Computed values

Compound	Case	Functional	Remark	Quadrupole coupling C_Q of ¹⁷O [MHz]	Field-gradient asymmetry η
amorphous InGaZnO4 of low density (4.75 g/cm³)	O atom (bonded to 4 Zn at 1.90 to 2.03 Å), defect-free, quenched sample 6	r2SCAN	such values missed their lab check; a learned potential made the glass	1.84	0.10